At the r²SCAN level, the 13 O atoms (those within 4 Å of the defect) at an O vacancy holding one H (charge +1; as H on metal; the missing O was bonded to 2 In and 1 Zn; nearest metals In at 2.1 Å, In at 2.1 Å, Zn at 2.7 Å, Zn at 3.6 Å and Zn at 3.6 Å) in amorphous InGaZnO4 of low density (5.53 g/cm³) (remark: not checked against measurements; a learned potential made the glass; without the cell's charged background, about 0.2 eV higher per unit of positive charge) shows a mean initial-state O 1s binding-energy shift (relative to the same atoms without the defect) of 0.18 eV.